First-principles data

transition-state theory on r2SCAN+rVV10 predicts that the reaction MoCl5 → MoCl4* + Cl* at a full inhibitor layer of butylphosphonic acid (bound by BuPO3H2 + OH* → PC4H10O3* + H2O; 1.4 per nm²), less one molecule per cell, on OH-terminated a-WO₃ (4.1 OH/nm²) as a model for tungsten native oxide (lateral cell area 1.46 nm², under 10 Pa of gas) (remark: not checked against measurements; an unconfirmed saddle; one patch of a glass that a learned potential made; the product can fall back, so it assumes a further step that takes 1 s; with estimated vibrations) has a log10 of the net rate per site in s⁻¹ at 250 °C, ignoring competing reactions of -4.0, a log10 of the net rate per site in s⁻¹ at 400 °C, ignoring competing reactions of -6.1 and a log10 of the net rate per site in s⁻¹ at 550 °C, ignoring competing reactions of -7.4.

transition-state theory on optB88-vdW//r2SCAN+rVV10 gives the reaction [I]* + HfCl4 → Cl* + [I]HfCl3 at a full inhibitor layer of iodoethane (bound by EtI → C2H4* + I* + ½ H2; 2.7 per nm²) on clean (110) facet of W (lateral cell area 1.48 nm², under 10 Pa of gas) (remark: not checked against measurements; no saddle was found; the products lie above the transition state; with estimated vibrations) a log10 of the net rate per site in s⁻¹ at 150 °C, ignoring competing reactions of -4.5, a log10 of the net rate per site in s⁻¹ at 250 °C, ignoring competing reactions of -2.7 and a log10 of the net rate per site in s⁻¹ at 350 °C, ignoring competing reactions of -1.6.

transition-state theory on r2SCAN+rVV10 gives the reaction MoCl5 → MoCl4* + Cl* at a full inhibitor layer of benzaldehyde (bound by benzaldehyde → C7H5O* + ½ H2; 2.0 per nm²), less one molecule per cell, on bare Mo(110) (1.54 nm² cell, gas at 10 Pa) (remark: not checked against measurements; an upper limit; other bonds change too; with estimated vibrations) a log10 of the net rate per site in s⁻¹ at 250 °C, ignoring competing reactions of 4.1, a log10 of the net rate per site in s⁻¹ at 400 °C, ignoring competing reactions of 4.1 and a log10 of the net rate per site in s⁻¹ at 550 °C, ignoring competing reactions of 4.0.

transition-state theory on optB88-vdW//r2SCAN+rVV10 predicts that the reaction O-H* + Ru(EtCp)(NC4H4) → O-Ru(NC4H4)* + EtCpH (Ru(EtCp)(NC4H4) = (ethylcyclopentadienyl)(pyrrolyl)ruthenium) on amorphous HfO₂ film surface with an areal OH density of 6.7/nm² (lateral cell area 1.19 nm², under 10 Pa of gas) (remark: r2SCAN+rVV10 missed its lab check on sticking probabilities; one patch of a glass that a learned potential made; with estimated vibrations) has a log10 of the net rate per site in s⁻¹ at 150 °C, ignoring competing reactions of -14.0, a log10 of the net rate per site in s⁻¹ at 250 °C, ignoring competing reactions of -8.7, a log10 of the net rate per site in s⁻¹ at 350 °C, ignoring competing reactions of -5.5 and a log10 of the net rate per site in s⁻¹ at 450 °C, ignoring competing reactions of -4.6.

transition-state theory on optB88-vdW//r2SCAN+rVV10 gives the reaction O-H* + Hf(NMe2)4 → O-Hf(NMe2)3* + HNMe2 (Hf(NMe2)4 = tetrakis(dimethylamido)hafnium) at a full inhibitor layer of (dimethylamino)trimethylsilane (bound by SiMe3(NMe2) + H* → SiC3H9* + C2H7N; 2.0 per nm²) on (0001) surface of β-Si₃N₄ with 6.0 OH and 6.0 NH groups per square nanometre (lateral cell area 1.50 nm², under 10 Pa of gas) (remark: not checked against measurements; from a constrained structure, not a true saddle; the slab has a lower form; with estimated vibrations) a log10 of the net rate per site in s⁻¹ at 150 °C, ignoring competing reactions of -8.8, a log10 of the net rate per site in s⁻¹ at 250 °C, ignoring competing reactions of -7.7 and a log10 of the net rate per site in s⁻¹ at 350 °C, ignoring competing reactions of -6.9.

transition-state theory on rev-vdW-DF2//r2SCAN+rVV10 predicts that the reaction O-[C4H12NSi]* + Ru(EtCp)(NC4H4) → O-Ru(NC4H4)* + [C4H12NSi]EtCp (Ru(EtCp)(NC4H4) = (ethylcyclopentadienyl)(pyrrolyl)ruthenium) at a full inhibitor layer of bis(dimethylamino)dimethylsilane (bound by SiMe2(NMe2)2 + H* → SiC4H12N* + C2H7N; 0.7 per nm²) on methylated amorphous SiO₂ with 2.8 Si-CH₃/nm² and 1.4 OH/nm² (model of SiOCH) (lateral cell area 1.45 nm², under 10 Pa of gas) (remark: not checked against measurements; a higher saddle may lie on the way; no saddle was found; one patch of a glass that a learned potential made; the products lie above the transition state; the slab may have a lower form; with estimated vibrations) has a log10 of the net rate per site in s⁻¹ at 150 °C, ignoring competing reactions of -38.6, a log10 of the net rate per site in s⁻¹ at 250 °C, ignoring competing reactions of -30.3 and a log10 of the net rate per site in s⁻¹ at 350 °C, ignoring competing reactions of -24.7.

transition-state theory on HSE06-D3(BJ)//r2SCAN+rVV10 gives the reaction [C4H12NSi]* + Hf(NMe2)4 → NMe2* + [C4H12NSi]Hf(NMe2)3* (Hf(NMe2)4 = tetrakis(dimethylamido)hafnium) at a full inhibitor layer of (dimethylamino)trimethylsilane (bound by SiMe3(NMe2) → SiC4H12N* + CH3*; 0.9 per nm²) on Al₂O₃ (amorphous, bare surface) (lateral cell area 1.11 nm², under 10 Pa of gas) (remark: not checked against measurements; a higher saddle may lie on the way; an unconfirmed saddle; one patch of a glass that a learned potential made; the product can fall back, so it assumes a further step that takes 1 s; with estimated vibrations) a log10 of the net rate per site in s⁻¹ at 150 °C, ignoring competing reactions of -6.6, a log10 of the net rate per site in s⁻¹ at 250 °C, ignoring competing reactions of -8.6 and a log10 of the net rate per site in s⁻¹ at 350 °C, ignoring competing reactions of -10.1.

transition-state theory on r2SCAN+rVV10 gives the reaction [C6H6N]* + Hf(NMe2)4 → NMe2* + [C6H6N]Hf(NMe2)3 (Hf(NMe2)4 = tetrakis(dimethylamido)hafnium) at a full inhibitor layer of aniline (bound by aniline → C6H6N* + ½ H2; 4.3 per nm²) on pristine (110) surface of NiAl (lateral cell area 0.92 nm², under 10 Pa of gas) (remark: not checked against measurements; an inhibitor lifts off the surface, over an unknown barrier; from a constrained structure, not a true saddle; its electronic state is in doubt; the final products' energy is unknown; with estimated vibrations) a log10 of the net rate per site in s⁻¹ at 150 °C, ignoring competing reactions of -53.1, a log10 of the net rate per site in s⁻¹ at 250 °C, ignoring competing reactions of -44.2 and a log10 of the net rate per site in s⁻¹ at 350 °C, ignoring competing reactions of -38.2.